DFT results

4H-SiC [P63mc], La on C's site, 4H polytype, hexagonal (h) C site, charge +2, 1 unpaired electron, La relaxed off the site, no free-carrier scattering, 1e20 defects/cm³; PBEsol (partly with r2SCAN force constants) + T-matrix and Boltzmann transport (remark: the same calculation in r2SCAN missed its lab check on dopants that give free carriers; the defect's scattering is probably a little low; leaves out scattering by the defect's spin or reorientation; from a small supercell, whose images affect the defect strongly; sensitive to a small gap between the defect's levels); lattice thermal conductivity at 300 K (perpendicular to c) 99.0 W/(m K); lattice thermal conductivity at 300 K (along c) 90.4 W/(m K)
beta-Ga2O3 [C2/m], Be on Ga's site, tetrahedral Ga site, charge +1, no free-carrier scattering, 1e20 defects/cm³, averaged over directions; r2SCAN + T-matrix and Boltzmann transport (remark: this method missed its lab check on dopants that give free carriers; the defect's scattering is probably a little low); lattice thermal conductivity at 300 K (with only the defect's force-constant change) 14.1 W/(m K)
w-AlN, Pd substitutional on Al, q = -3, w/o free-carrier scattering, directional avg.; PBEsol (partly with r2SCAN force constants) + T-matrix and Boltzmann transport (remark: the same calculation in r2SCAN missed its lab check on dopants that give free carriers; the defect's scattering is probably a little low; from a small supercell, whose images affect the defect strongly; rough, as an atom is too loosely held to be harmonic); lattice thermal conductivity at 300 K (1e17 defects/cm³) 311 W/(m K); lattice thermal conductivity at 300 K (1e18 defects/cm³) 300 W/(m K); lattice thermal conductivity at 300 K (1e19 defects/cm³) 235 W/(m K); lattice thermal conductivity at 300 K (1e20 defects/cm³) 97.3 W/(m K); lattice thermal conductivity at 300 K (1e21 defects/cm³) 23.4 W/(m K)
ZnInGaO4 [R3m, rhombohedral], Be substitutional on Ga, ordered cell, q = +1, no phonon-electron scattering, n_def = 1e20 cm⁻³, isotropic average; r2SCAN + T-matrix and Boltzmann transport (remark: this method missed its lab check on dopants that give free carriers; the real, disordered material conducts heat much less well); lattice thermal conductivity at 300 K (with only the defect's mass change) 23.2 W/(m K)
c-BN, Cl substitutional on N, charge q = 0, n_def = 1×10²⁰ cm⁻³; HSE06 (partly with r2SCAN force constants) + T-matrix and Boltzmann transport (remark: the same calculation in r2SCAN missed its lab check; from a small supercell, whose images affect the defect strongly); lattice thermal conductivity at 300 K (with only the defect's mass change) 539 W/(m K); lattice thermal conductivity at 300 K (with only the defect's force-constant change) 476 W/(m K)
wurtzite GaN [P63mc], interstitial Fe, charge +2, 4 unpaired electrons, no free-carrier scattering, 1e20 defects/cm³, averaged over directions; PBEsol (partly with r2SCAN force constants) + T-matrix and Boltzmann transport (remark: the same calculation in r2SCAN missed its lab check on dopants that give free carriers; the defect's scattering is probably a little low; leaves out scattering by the defect's spin or reorientation); lattice thermal conductivity at 300 K (with only the defect's force-constant change, as if it had no mass) 92.4 W/(m K)
zinc blende Ge0.5Si0.5, Au substitutional on Ge, ordered approximant, net defect charge +1 e, e-ph scattering omitted; r2SCAN + T-matrix and Boltzmann transport (remark: this method missed its lab check on dopants that give free carriers; rough, as its electronic state depends on the k-points; the real, disordered material conducts heat much less well); lattice thermal conductivity at 300 K (1e17 defects/cm³) 123 W/(m K); lattice thermal conductivity at 300 K (1e18 defects/cm³) 102 W/(m K); lattice thermal conductivity at 300 K (1e19 defects/cm³) 58.6 W/(m K); lattice thermal conductivity at 300 K (1e20 defects/cm³) 20.2 W/(m K)
diamond (C), Na at an interstitial site, q = -1, defect density 1×10²⁰ cm⁻³, without phonon-carrier scattering; PBEsol (partly with r2SCAN force constants) + T-matrix and Boltzmann transport (remark: the same calculation in r2SCAN missed its lab check on dopants that give free carriers; from a small supercell, whose images affect the defect strongly); lattice thermal conductivity at 300 K (free paths limited by boundaries to 20 nm) 55.2 W/(m K); lattice thermal conductivity at 300 K (free paths limited by boundaries to 100 nm) 121 W/(m K); lattice thermal conductivity at 300 K (free paths limited by boundaries to 1000 nm) 204 W/(m K)